Calculated properties

HSE06 + SOC gives InAs0.25P0.75/In0.1875Al0.8125As on InP(001) an electron barrier from the first layer into the second of 0.598 eV, a hole barrier from the first layer into the second of 0.061 eV, a theoretical first layer's gap of 1.094 eV and a theoretical second layer's gap of 1.753 eV.